Calculated properties

[HSE] 3C-SiC [F-43m], P on Si's site next to a vacancy of Si, 3C polytype, charge 0, spin 3/2, about Cs symmetry, nucleus: P with 4 C at 1.75 to 1.84 Å, part of the defect, 4.91 Å from the atom with the most spin: spin density integrated over the atom's Voronoi cell = 0.008 electrons, s-orbital spin population in the atom's PAW sphere = -0.002 electrons, p contribution to the site's PAW-sphere spin magnetisation = -0.007 electrons, Nd↑ − Nd↓ in the atom's PAW sphere = 0.013 electrons
[r2SCAN on HSE06 geometries] m-hafnium oxide, tungsten–calcium defect pair (W_Hf–Ca_Hf), charge +1, spin 1/2, about C1 symmetry, nucleus: Hf with 7 O at 2.04 to 2.23 Å, 2.22 Å from the atom with the most spin (remark: this charge is never the stable one): spin density integrated over the atom's Voronoi cell = -0.012 electrons
[HSE] silicon-I, chromium–tin defect pair (Crᵢ–Sn_Si), charge +1, spin 5/2, about C2v symmetry, nucleus: Si with 4 Si at 2.35 to 2.42 Å and 1 Cr at 2.74 Å, 2.74 Å from the atom with the most spin: spin density integrated over the atom's Voronoi cell = 0.052 electrons, s-orbital spin population in the atom's PAW sphere = -0.001 electrons, p contribution to the site's PAW-sphere spin magnetisation = 0.006 electrons, Nd↑ − Nd↓ in the atom's PAW sphere = 0.005 electrons
[DD-PBE0 on HSE06 geometries] monoclinic ZrO2 [P21/c], Cl on O's site next to Ta on Zr's site, charge -1, spin 1/2, on the O site with 3 Zr at a mean 2.09 Å, about C1 symmetry, nucleus: Ta with 6 O at 2.09 to 2.32 Å and 1 Cl at 2.39 Å, part of the defect and with the most spin (remark: this charge is never the stable one): spin density integrated over the atom's Voronoi cell = 0.685 electrons